Computed values

Compound, Space group, Case, Method, Result
palladium nickel antimonide Pd5Ni2Sb, "I4/mmm, No. 139", -, vdW-DF-cx, density of electronic states g(E) within roughly 0.2 eV on either side of the Fermi level 1.128 states/eV per atom; spin polarization around the Fermi energy -66.89 %; highest spin moment of any atom 0.547 Bohr magnetons
CrPt4, I4/m, on the lattice of CrRh4, PBEsol+SOC, density of electronic states g(E) within roughly 0.2 eV on either side of the Fermi level 1.068 states/eV per atom